compound, space group, functional, theoretical band gap [eV]
SnGeSiO6, "P2, #3", optB88-vdW, 2.7